DFT results

Formula	Case	Method	Remark	Result
gallium mononitride	Al at the Ga position adjacent to Sn at the Ga position, charge +1, atom: N with 1 Al at 1.91 Å, 2 Ga at 1.98 Å and 1 Sn at 2.05 Å, 1.9 Å from the defect	PBEsol ΔSCF on r2SCAN geometries	such values missed their lab check	core-level N 1s binding-energy shift (relative to the perfect crystal) 0.63 eV
Si3N4 on the polar faces of GaN	N atom (bonded to 4 Ga at 1.93 to 1.97 Å; 3.2 Å from the defect's centre; 5.9 Å into the GaN from the interface at the N face (000-1) of GaN) at an N vacancy (charge -1; 6.0 Å into the GaN from the interface at the N face (000-1) of GaN) in a stack	HSE06 ΔSCF	atoms' shifts narrowly missed their lab check; one small model of the interface	core-level N 1s binding-energy shift (relative to the same atom without the defect) -0.64 eV
2×1-reconstructed Si(100) slab with both atoms of every dimer singly H-terminated	N atom (in C4H12N2Sb; bonded to 2 C and Sb; one of 2 alike) of the adsorbed product of the step Si-H* + Sb(NMe2)3 → Si-Sb(NMe2)2* + HNMe2, surface coverage 0.85 nm⁻²	r2SCAN ΔSCF on r2SCAN+rVV10 geometries	not checked against measurements; the product may have lower forms; less sure, as electrons probably drifted into a level that the hole pulls down	core-level N 1s binding-energy shift (relative to N bonded to 2 C and Sb in gaseous Sb(NMe2)3) -0.90 eV; final-state (screening) part of the N 1s shift (relative to N bonded to 2 C and Sb in gaseous Sb(NMe2)3) -1.36 eV